DFT (LDA) run on Ti₃Cu₂Al (Pmmn, #59), (010) surface, 4.2 Å thick film finished: surface energy per unit area = 2.31 J/m²
DFT (PBE) run on RuPtGeSi (P2₁, #4), (001) surface, 9.9 Å thick film finished: surface energy per unit area = 1.48 J/m²
WC run on ordered Mg₀.₂Cd₀.₈Se₀.₆Te₀.₄ (R3m, #160), (112̄0) surface, 8.8 Å thick film (remark: doubtful: it includes the strain energy of another functional's geometry) finished: surface energy per unit area = 0.32 J/m²
DFT (PBEsol) run on ordered Ga₀.₈Al₀.₂P₀.₄As₀.₆ (I4̄m2, #119), (100) surface, 7.9 Å thick film finished: surface energy per unit area = 0.77 J/m²
DFT (r2SCAN) run on Zn₆SeTe₅ (C2, #5), (100) surface, 19.1 Å thick film (remark: doubtful: it includes the strain energy of another functional's geometry) finished: surface energy per unit area = 0.31 J/m²
RPBE run on wurtzite InAs (P63mc), (10-10) surface, 11.2 Å film (remark: doubtful: it includes the strain energy of another functional's geometry) finished: surface energy per unit area = 0.33 J/m² [experimental value: InAs (F-43m): surface energy 0.43 J/m² (single crystal, (110) face, indentation)]
DFT (LDA) run on ordered LiBiSe₁.₅S₀.₅ (Imm2, #44), (100) surface, 11.2 Å thick film finished: surface energy per unit area = 0.31 J/m²
PET-MAD-S 1.6 (machine-learned potential) run on epsilon-Ag₃Sn (Pmmn, #59), (100) surface, 9.8 Å thick film finished: surface energy per unit area = 0.72 J/m²
DFT (PBE) run on B1 AlN, (110) surface, 4.3 Å thick film (remark: doubtful: it includes the strain energy of another functional's geometry) finished: surface energy per unit area = 3.45 J/m²
DFT (PBE) run on InGaAlAs₃ (P3m1, #156), (112̄0) surface, 4.1 Å thick film (remark: doubtful: it includes the strain energy of another functional's geometry) finished: surface energy per unit area = 0.42 J/m²
rigid-ion Morse (force field) run on ilmenite-type MgTiO₃, (0001) surface, 4.7 Å thick film finished: surface energy per unit area = 2.42 J/m²
MACE-MPA-0 (machine-learned potential) run on LuTaO₄ (P2/c, #13), (001) surface, 5.2 Å thick film finished: surface energy per unit area = 1.17 J/m²
DFT (LDA) run on ordered Hg₀.₈Zn₀.₂Se₀.₂Te₀.₈ (R3m, #160), (112̄0) surface, 9.0 Å thick film (remark: doubtful: it includes the strain energy of another functional's geometry) finished: surface energy per unit area = 0.25 J/m²
DFT (LDA) run on D022 TaAl₃, (100) surface, 11.5 Å thick film (remark: doubtful: it includes the strain energy of another functional's geometry) finished: surface energy per unit area = 2.22 J/m²
DFT (PBE) run on NiCu₂ (C2/m, #12), (100) surface, 3.8 Å thick film finished: surface energy per unit area = 1.73 J/m²
rigid-ion Morse (force field) run on ordered Mg₀.₈Zn₀.₂O (C2/m, #12), (100) surface, 17.2 Å thick film finished: surface energy per unit area = 2.87 J/m²